Calculated properties

DFT-r2SCAN run on ZrGeF6 (R-3) finished: formation energy = -3.23 eV per atom
DFT-HSE06 run on CsBiF6 (R-3) finished: formation energy = -2.28 eV per atom
r2SCAN+rVV10 run on TaWC2 (P63/mmc) finished: formation energy = -0.23 eV per atom
DFT-PBE run on BaMg4Ge2 (P42/mnm) finished: formation energy = -0.34 eV per atom
DFT-r2SCAN run on NdZn (Pm-3m) finished: formation energy = -0.34 eV per atom
r2SCAN+rVV10 run on Mn(NH3)S (P-1) finished: formation energy = -0.61 eV per atom
DFT-r2SCAN run on Ag5Bi3O12 (R-3) finished: formation energy = -0.53 eV per atom
r2SCAN+D4 run on Bi3Sb (Pnma) finished: formation energy = 0.03 eV per atom
DFT-r2SCAN run on ThNiP (P-6m2) finished: formation energy = -1.28 eV per atom
DFT-PBE run on NaFe(CN)3 (R-3m) finished: formation energy = 0.00 eV per atom
DFT-r2SCAN run on Li2EuRh2 (I4/mmm) finished: formation energy = -0.04 eV per atom
DFT-PBEsol run on ZrCo4P2 (P42/mnm) finished: formation energy = -0.86 eV per atom
DFT-PBE run on Sc4SiTe2 (I4/mcm) finished: formation energy = -0.89 eV per atom
DFT-r2SCAN run on Co8Ni3Cu3 (R-3m) finished: formation energy = 0.02 eV per atom
DFT-HSE06 run on Ba2CuAlS4 (Fddd) finished: formation energy = -1.59 eV per atom
r2SCAN+rVV10 run on Ta2S (P4/nmm) finished: formation energy = -0.70 eV per atom
DFT-HSE06 run on InOOH-type ScO(OH) finished: formation energy = -2.73 eV per atom [lab value: ScO(OH) (orthorhombic): formation enthalpy -1093.3 kJ/mol, or -2.8328 eV/atom (298 K)]
r2SCAN+rVV10 run on CoPtS2Br2 (P-3m1) finished: formation energy = -0.52 eV per atom
r2SCAN+U run on Y2MnFeO6 (P21/m) finished: formation energy = -2.94 eV per atom
r2SCAN+rVV10 run on alpha-RuP4 (P21/c) finished: formation energy = -0.52 eV per atom
DFT-r2SCAN run on Ca6MgNi2 (Immm) finished: formation energy = -0.03 eV per atom
HSE06+D3 run on CsBHBr3 (P21/c) finished: formation energy = -0.99 eV per atom
DFT-r2SCAN run on α-Na2S2 (P-62m) finished: formation energy = -1.00 eV per atom [lab value: formation enthalpy -94.9 kcal/mol (298 K)]
DFT-r2SCAN run on Lu3GaC (Pm-3m) finished: formation energy = -0.64 eV per atom
HSEsol run on CaGe2Cl4 (R-3m) finished: formation energy = -1.45 eV per atom
r2SCAN+U run on BiMnTeO6 (C2) finished: formation energy = -1.53 eV per atom
HSE06+D3 run on Pb3Hf2O7 (I4/mmm) finished: formation energy = -2.27 eV per atom
HSEsol run on Rb2AlS2I (Ama2) finished: formation energy = -1.48 eV per atom
DFT-r2SCAN run on HfZrIr (Fmmm) finished: formation energy = -0.74 eV per atom
DFT-PBE run on tetragonal scheelite NaIO4 finished: formation energy = -0.60 eV per atom [lab value: formation enthalpy -429.3 kJ/mol (298.15 K)]
r2SCAN+rVV10 run on Tl5Se2I (I4/mcm) finished: formation energy = -0.51 eV per atom [lab value: formation enthalpy -345.3 kJ/mol (298 K, EMF)]
DFT-PBE run on Ti2TaB6 (P6/mmm) finished: formation energy = -0.96 eV per atom